Crystal, Space group, Theory, Density [g/cm³], Mean distance to the nearest neighbour [Å], Lattice constant a [Å], Lattice constant b [Å], Lattice constant c [Å], Β of the conventional cell [°]
MgSnSi2O7, "C2, monoclinic", r²SCAN, 4.173, 1.700, 6.490, 8.375, 4.686, 103.5